Calculated properties

## CH2C(C)CC(CH)CH2 adsorbed on Ru(10-15)
rev-vdW-DF2 results
nearest-neighbour C_ads–Ru_surf distance: 1.96 Å
largest C-C bond length inside the adsorbate: 1.47 Å